{"formula": "bare Al(111)", "case": "surface Al atom (bonded to 9 Al, and to Si of the adsorbate; 0.2 Å above the adsorbate-free surface's top heavy atom) beside reacted SiCl4 (split into Cl3Si (on Al) and Cl (on Al)), coverage 0.91 per nm²", "xc": "r²SCAN+rVV10", "remark": "other products may be lower", "shortest bond length Al-Al [Å]": 2.83, "longest bond length Al-Al [Å]": 2.95, "bond length Al-Si (to the adsorbate) [Å]": 2.49}